Q: What does r2SCAN+rVV10 give for NO adsorbed on bare TiN(100) (coverage 0.86 per nm², intact)?
A: The shortest adsorbate–surface O–Ti distance is 1.95 angstrom, the shortest adsorbate–surface N–Ti distance is 1.82 angstrom and the largest adsorption-induced change in N-O bond length is 0.173 angstrom.